Computed values

germanium impurity on the Si site at a rough Si(001)/SiO$_{2}$ interface (areal density 0.42 × 10¹⁴ cm⁻²) was studied in DFT (r2SCAN) (remark: an idealized interface; this method failed its lab check), where its solute segregation energy ΔE$_{seg}$ referenced to a bulk-like site in Si equals -0.07 eV and its upward shift of the SiO$_{2}$ band edges relative to silicon caused by the dopant equals -0.01 eV.